First-principles data

crystal, space group, system, functional, result
CsHgN₃O₆, R3, "(0001) biaxial strain, ε = -3%", PET-OMat-S (machine-learned potential), mean atomic volume 16.3 Å3/atom
Al₅P₂AsSb₂, Imm2, -, r2SCAN+D3(BJ), ΔEf -0.43 eV/atom
NiB₄, R3̄m, "(0001) biaxial strain, ε = -0.8%", DFT-LDA, D(E) averaged from about 0.2 eV below to about 0.2 eV above EF 0.171 states/eV per atom; strain energy 1.206 meV/atom; average in-plane stress (σxx + σyy)/2 (tensile > 0) -3.475 GPa
Zr₅TaRu₈Ga₂, P2/m, "(100) biaxial strain, ε = +1.6%", HISS, calculated band gap 0.00 eV